Relaxed structures from a DFT study of the aqueous cleavage of the Si-Si bond of SiH(OH)2-SiH3 (a cluster model of silicon) by NH2O⁻; 3 further explicit waters

They can include metastable forms and fragments. Learned potentials proposed many of the starting structures.

The reactants' complex (14 H, 1 N, 6 O and 2 Si atoms, charge -1, singlet), relaxed in B3LYP-D4 in a continuum of water:
23
pbc="F F F"
O -0.04 0.681 -0.656
Si 1.143 1.329 0.227
O 2.474 0.326 0.28
Si 0.411 1.701 2.444
O 0.292 -1.88 -1.058
N 1.484 -2.169 -0.327
O -2.09 -2.395 0.362
O -0.556 1.545 -3.11
O -2.438 0.383 0.417
H 0.155 -0.881 -0.944
H 1.653 2.617 -0.338
H 2.229 -0.636 0.131
H -0.707 2.685 2.522
H -0.077 0.437 3.068
H 1.502 2.222 3.321
H 2.063 -2.739 -0.951
H 1.209 -2.781 0.448
H -2.33 -1.443 0.43
H -1.247 -2.363 -0.141
H -0.34 1.214 -2.189
H -0.168 0.886 -3.705
H -1.54 0.542 -0.007
H -3.083 0.719 -0.223

The products' complex (14 H, 1 N, 6 O and 2 Si atoms, charge -1, singlet), relaxed in B3LYP-D4 in a continuum of water:
23
pbc="F F F"
O -0.499 1.037 -1.617
Si -1.151 0.711 -0.118
O -2.066 -0.575 -0.217
Si 1.879 3.355 1
O 0.115 0.602 0.994
N 1.051 -0.472 0.796
O -1.742 -2.223 -2.225
O 0.928 -2.394 -1.31
O -1.588 -2.625 1.411
H 0.122 1.779 -1.67
H -1.814 1.932 0.401
H -1.919 -1.58 -1.467
H 1.231 3.287 -0.332
H 0.852 3.505 2.058
H 2.69 2.137 1.235
H 1.019 -1.01 1.668
H 1.968 -0.016 0.789
H -2.239 -3.023 -1.998
H -1.757 -1.84 0.812
H 0.015 -2.39 -1.672
H 0.921 -1.696 -0.608
H 2.777 4.538 1.03
H -0.794 -3.038 1.042

An intermediate (14 H, 1 N, 6 O and 2 Si atoms, charge -1, singlet), relaxed in B3LYP-D4 in a continuum of water:
23
pbc="F F F"
O 0.255 -3.283 0.149
Si -0.128 -1.548 0.234
O 1.24 -1.073 -0.681
Si 0.096 -1.7 2.588
O -0.641 0.222 0.296
N 0.288 1.208 0.742
O -1.665 1.482 -1.848
O -0.591 3.617 -0.256
O 0.787 0.527 -2.923
H -0.056 -3.708 -0.665
H -1.435 -1.72 -0.475
H 1.842 -1.813 -0.849
H 1.339 -2.404 3.022
H 0.08 -0.403 3.331
H -1.037 -2.495 3.153
H 1.206 0.952 0.362
H 0.366 1.119 1.762
H -1.381 0.924 -1.074
H -1.439 2.382 -1.537
H -0.217 2.778 0.156
H 0.172 4.06 -0.657
H -0.076 0.925 -2.678
H 0.993 -0.049 -2.152

An intermediate (14 H, 1 N, 6 O and 2 Si atoms, charge -1, singlet), relaxed in B3LYP-D4 in a continuum of water:
23
pbc="F F F"
O -1.757 0.439 0.679
Si -1.875 -1.181 0.583
O -0.48 -1.957 0.906
Si 1.994 1.932 2.301
O -2.487 -1.691 -0.89
N -1.628 -1.541 -2.036
O 1.912 -0.834 0.527
O 0.895 -0.243 -1.989
O -0.306 1.955 -0.966
H -1.218 1.002 0.054
H -2.916 -1.623 1.52
H 0.414 -1.531 0.787
H 0.626 2.39 2.804
H 2.385 3.247 1.627
H 2.754 2.168 3.606
H -2.19 -1.013 -2.711
H -1.547 -2.486 -2.424
H 2.681 -1.385 0.742
H 2.007 0.007 1.097
H 0.046 -0.755 -1.98
H 1.353 -0.504 -1.158
H 0.191 1.232 -1.435
H -0.854 2.373 -1.647
